Simulation summary

gaseous YCl2Br, name: bromodichloroyttrium by ωB97X-D3(BJ) → Y–Cl distance (center to ligand) 2.429 Å, Y-Br internuclear distance 2.580 Å, bond angle ∠(Br–Y–Cl) 120 deg, Cl-Y-Cl bond angle 119 deg